DFT results

PBEsol run on O5 Ta1 V1 (Pnma, No. 62), Sn incorporated on the Ta sublattice (Sn(Ta)), 1 in 4 (remark: doubtful) finished: substitutional energy = 6.65 eV
PET-OMat-S+D3(BJ) (machine-learned potential) run on S1 Sb2 Se1 Te1 (P-1, No. 2), P incorporated on the S sublattice (P(S)), 1 in 6 finished: substitutional energy = 1.02 eV
SCAN run on CuPt-ordered Ga0.5Al0.5As (R3m, No. 160), Cd incorporated on the Ga sublattice (Cd(Ga)), 1 in 7 (remark: doubtful: it includes the strain energy of another functional's geometry) finished: substitutional energy = 1.30 eV
PBE run on B2 Co3 Fe1 (Fmm2, No. 42), Mn incorporated on the Fe sublattice (Mn(Fe)), 1 in 6 finished: substitutional energy = -0.18 eV